## WOs3 [P63/mmc]
r²SCAN results
volume: 14.4 Å³ per atom

## Ti2Ta18Hg3Cd [P4mm]
r²SCAN results
volume: 18.4 Å³ per atom

## ThPaO4 [Fd-3m]
r²SCAN results
volume: 14.2 Å³ per atom

## rock-salt MgSe [Fm-3m]
r2SCAN+rVV10 results
volume: 20.2 Å³ per atom